DFT results

Boltzmann equation in r2SCAN+U gives ζ-vanadium pentoxide (temperature: 300) a lattice thermal conductivity κ_l along the lowest-conductivity direction, calculated with r²SCAN+U at 300 K of 2.64 W m⁻¹ K⁻¹, an average frequency-normalised phonon broadening at 300 K at the r2SCAN+U level of 2.5 % and a wave-like tunneling fraction of the lattice thermal conductivity at 300 K from the Boltzmann transport equation with r2SCAN+U of 9.95 %.